Simulation summary

r²SCAN run on cubic BN [F-43m, no. 216], point defect B_i, charge 0, C2v symmetry, local vibrational mode: the 3rd highest of 3 (remark: may lie within the host's longitudinal optical band) finished: harmonic wavenumber = 1361 cm-1, harmonic wavenumber (¹⁰B in place of ¹¹B at the defect's B) = 1391 cm-1
DD-PBE0 on HSE06 geometries run on α-Al2O3 [R-3c, no. 167], point defect Ir_i, charge +2, spin 1/2, about Ci symmetry, nucleus: Ir with 6 O at 2.03 to 2.22 Å and 2 Al at 2.29 Å, part of the defect and with the most spin finished: net spin on the atom (in its Voronoi cell) = 0.676 electrons
r2SCAN with HSE06 band edges + a polaron self-interaction correction run on tetragonal HfSiO4 [I41/amd, no. 141], point defect Gd_Hf (remark: the host's gap may be too narrow; this method missed its lab check; 4f levels left out) finished: transition level above valence band (0/-1) = 0.85 eV, transition level below conduction band (0/-1) = 6.40 eV
HSE06 run on a Ga vacancy near the interface of SiO2 on GaN(1-100), 3.4 Å into the GaN from interface 2, at a site bonded to 4 N (remark: one site in one model; the defect moves or rebonds away from this site; this method missed its lab check; includes rebonding) finished: mass-weighted displacement ΔQ between the charge states (+2/0) = 14.4 amu^½ Å
DD-PBE0 on HSE06 geometries run on diamond-cubic Ge [Fd-3m, no. 227], point defect Fe_i, at the measured lattice, charge +1, spin 3/2, about C3v symmetry, nucleus: Ge with 4 Ge at 2.44 to 2.49 Å and 1 Fe at 2.92 Å, 2.92 Å from the atom with the most spin, mean of 3 alike (remark: the isotropic part lacks core polarization) finished: isotropic ⁷³Ge hyperfine coupling a = -3.77 MHz, axial ⁷³Ge hyperfine coupling b (A∥ = a + 2b) = 0.21 MHz
harmonic transition-state theory on rev-vdW-DF2 run on splitting of surface-bound SiH3N(CH3)2 into adsorbed SiH2N(CH3)2 and one hydrogen adatom on the silicon-terminated (112) face of tetragonal WSi2 precovered with 18.5 tungsten atoms per square nanometer, lateral cell area: 1.24 nm² (remark: this method missed its lab check on clean surfaces' barriers; a pose with a barely broken bond is lower; an adsorbed state may be short-lived; it may split as it lands; the saddle has no imaginary mode on a rigid slab; the layer is metastable; may be too fast, as any rise to the separated fragments isn't counted) finished: log10 of the forward rate constant in s⁻¹ (200 °C) = 11.5, log10 of the forward rate constant in s⁻¹ (300 °C) = 11.8, log10 of the forward rate constant in s⁻¹ (400 °C) = 12.0
PBEsol run on cubic BAs, Br interstitial migration, path: the lowest for long-range travel, charge +1 (remark: an unconfirmed saddle; not checked against measurements) finished: lowest principal value of the saddle's elastic dipole less the ground state's orientation average (positive if it expands the crystal) = -6.8 eV, middle principal value of the saddle's elastic dipole less the ground state's orientation average (positive if it expands the crystal) = -5.6 eV, highest principal value of the saddle's elastic dipole less the ground state's orientation average (positive if it expands the crystal) = 14.7 eV
HISS run on fluorite CaF2, point defect O_F, total spin moment of 1 μB in the 0 charge state and 0 μB in the -1 charge state (remark: such barriers missed their lab check, and real ones can be far lower) finished: classical capture barrier from the configuration-coordinate curves (electron capture at charge 0) = 1.36 eV, Marcus capture barrier (electron capture at charge 0) = 1.42 eV, Marcus capture barrier (hole capture at charge -1) = 1.24 eV
r2SCAN molecular dynamics run on chlorinated monoclinic HfO2(-111), with 2.3 terminal Cl and 6.9 bridging Cl per nm², one impact of a neutral 50 eV Ar atom, incident along the normal, on a line that passes 0.48 Å from Cl 1.1 Å above the top and 1.72 Å from Hf 0.6 Å below the top, slab at 0 K, depths below the host's highest atom, negative above it (remark: one trajectory, not a mean) finished: kinetic energy of the slab (at 366.5 fs) = 12.93 eV
TASK on r2SCAN geometries run on SiC (polytype 3C, space group F-43m, dopant Zn, Si-site dopant occupancy 6.25%, concentration 3.0×10²¹ cm⁻³), periodically repeated neutral dopants, lattice constants fixed at the undoped r2SCAN values, no SOC (remark: not checked against measurements; its carriers are neither clearly free nor bound; the valence band edge is ill-defined) finished: shift on doping of the lowest level into which the valence band edge splits (minority spin) = -0.501 eV, spectral weight of the lowest level into which the valence band edge splits (minority spin) = 38 %, shift on doping of the second-lowest level into which the valence band edge splits (minority spin) = 0.593 eV, spectral weight of the second-lowest level into which the valence band edge splits (minority spin) = 55 %
CCSD(T)//ωB97X-D3(BJ) run on gas-phase dissociative ionization e⁻ + AsCl2(OiPr) → AsCl2⁺ + OiPr + 2 e⁻ (remark: not checked against measurements) finished: thermochemical threshold energy at 0 K = 12.00 eV
r2SCAN with a full core hole run on amorphous mixed oxide of indium, gallium and zinc in the atomic proportions 1:4:1, O atom (neighbours Ga at 1.90 Å (which has 4 O), Ga at 1.99 Å (5 O), In at 2.14 Å (6 O), In at 2.60 Å (5 O); 2.51 Å from the defect) at an O vacancy (charge 0; the missing O was bonded to 1 In and 2 Ga; nearest metals Ga at 1.3 Å, In at 1.9 Å, Ga at 2.0 Å, Zn at 3.3 Å and Ga at 3.4 Å), 1 eV smearing, energy calibration from the experimental ZnO peak position (remark: not checked against measurements; a learned potential made the glass) finished: peak cross-section of the O K-edge absorption (1st of 3 peaks) = 1.36 Mb, peak cross-section of the O K-edge absorption (2nd of 3 peaks) = 0.56 Mb, peak cross-section of the O K-edge absorption (3rd of 3 peaks) = 0.64 Mb
PBE0-D3(BJ)//ωB97X-D3(BJ) run on gas-phase EI fragmentation BH2(NiPr2) + e⁻ → [NiPr2]⁺ (rearrangement ion) + BH2 + 2e⁻ (remark: not checked against measurements) finished: thermochemical threshold energy at 0 K = 10.07 eV
r²SCAN run on polar Pca2₁ Hf0.5Zr0.5O2 with cation-site fractions of 6.25% Ba and 12.5% Nb, stress-free, one SQS (Hf13Zr13Nb4Ba2O64), homogeneous switching, polar layers become spacers and spacers become polar (remark: not checked against measurements) finished: energy of the reversed state relative to the start, with the dopants left in place = -10.5 meV per formula unit, spontaneous polarization (half the charge switched along c) = 46.6 μC/cm²
transition-state theory on r2SCAN+rVV10 run on amorphous Ta2O5 surface with an OH density of 4.7 nm⁻², reaction O-H* + O-AlCl2* → (O)2AlCl* + HCl (later ligand exchange; following O-H* + AlCl3 → O-AlCl2* + HCl; the grafted Al is bonded to one O and two OH of the surface), lateral cell area of 1.27 nm² (remark: this method missed its lab check on barriers; one patch of a glass that a learned potential made; the products lie above the transition state) finished: log10 of the rate constant of crossing the barrier in s⁻¹ (100 °C) = -0.3, log10 of the rate constant of crossing the barrier in s⁻¹ (200 °C) = 2.5, log10 of the rate constant of crossing the barrier in s⁻¹ (300 °C) = 4.4, log10 of the rate constant of crossing the barrier in s⁻¹ (400 °C) = 5.7
RPBE run on Zr substituting for Si at the coincidence interface of Si-terminated CoSi2(111) with Ta-terminated WC-type TaN(0001), one solute atom per 0.86 nm², matched at 7:12 surface cells, rotated by 10.9°, TaN strained by -2.2% and -2.2% (remark: the same calculation in r2SCAN missed its lab check; an idealized interface, with no sites tried inside the TaN; the conductor would break within itself first) finished: Rice-Wang change in the work of separation per solute atom (negative if embrittling) (solute on the TaN fracture surface) = 2.64 eV
TASK on r2SCAN geometries run on heavily Ce-doped α-Ga2O3 (R-3c), [Ce] = 6.5×10²⁰ cm⁻³ (1.56% of Ga sites), periodically repeated neutral dopants, lattice constants fixed at the undoped r2SCAN values, no SOC (remark: not checked against measurements; dopant states pin the Fermi level, so the carrier count is an estimate) finished: dopant scattering potential for electrons (rms matrix element times cell volume, between states 0.59 Å⁻¹ apart and 1.04 eV from the band edge) = 32 eV Å³
harmonic transition-state theory on r2SCAN+rVV10//rev-vdW-DF2 run on SiH3N(CH3)2* → N(CH3)2* + SiH3* on the (110) face of CsCl-type RuSi, Ru/Si-terminated, with an Si precoverage of 14.4 per nm², lateral cell area: 0.97 nm² (remark: the same calculation in rev-vdW-DF2 missed its lab check on clean surfaces' barriers; the surface itself rearranges) finished: log10 of the backward rate constant in s⁻¹ (300 °C, per site at unit coverages) = 3.5
PBEsol on HSE06 geometries run on alpha-quartz SiO2 [P3221], Ga on Si's site next to interstitial Cu, charge +1, spin 1/2, about C1 symmetry, nucleus: Ga with 4 O at 1.74 to 1.91 Å, part of the defect, 2.8 Å from the atom with the most spin (remark: the isotropic part lacks core polarization) finished: isotropic ⁶⁹Ga hyperfine coupling a = -18.3 MHz, axial ⁶⁹Ga hyperfine coupling b (A∥ = a + 2b) = 0.45 MHz
r2SCAN + one-dimensional multiphonon theory with HSE06 coupling run on diamond cubic Si, Sn_Si-Au_Si pair, total spin moment of 1 μB in the 0 charge state and 0 μB in the -1 charge state (remark: the carrier changes its orbital on the way; such values missed their lab check badly, and real capture can be far faster) finished: direct multiphonon capture cross-section at 300 K (electron capture at charge 0) = 1.3e-15 cm²
rev-vdW-DF2 run on the reaction HCOOH* → COOH* + H* on Ru(0001) precovered with 1.3 hfac per nm², 1.59 nm² cell, hfac: hexafluoroacetylacetonate (remark: this method missed its lab check on clean surfaces' barriers; an adsorbed state may be short-lived) finished: activation barrier from the adsorbed reactant = 0.41 eV
r2SCAN+rVV10 run on a 3-atom Ta cluster on Mo(110), with half a layer of O in threefold hollows (2×1), lowest form found, including any reaction with the surface (remark: this method missed its lab check; it reacts with the surface, and a lower structure may well be missing) finished: binding energy per atom against isolated adatoms (positive if bound) = 1.33 eV, energy per atom relative to the bulk metal = 0.08 eV, binding energy per atom against free atoms (positive if bound) = 8.22 eV
CCSD(T)//ωB97X-D3(BJ) run on gas-phase dissociative ionization e⁻ + MoCpBr2 → MoCpBr⁺ + Br + 2 e⁻ (remark: not checked against measurements) finished: thermochemical threshold energy at 0 K = 9.89 eV
r2SCAN+rVV10 run on free-standing ZrO2 slab (parent phase: polar orthorhombic Pca21, orientation: (010), cation layers: 6), polar c direction, nothing adsorbed, each 54 Å² 2×1 cell with 1 O vacancy and 2 Al in place of Zr, Al in the second cation plane from the top (remark: not checked against measurements) finished: mean effective coordination number of Al = 4.5, mean bond length of Al = 1.833 Å, mean Bader charge of Al = 2.49 e, shortest distance from Al to Al = 3.25 Å, shortest distance from Al to O vacancy = 2.15 Å, mean change in the bond vectors far from the dopants = 0.02 Å